Computed values

With PET-OMat-S (machine-learned potential), we obtain for MgPb3Se2Te2 (R3m) (remark: without LO-TO splitting) an ω_max(Γ) of 210 cm⁻¹.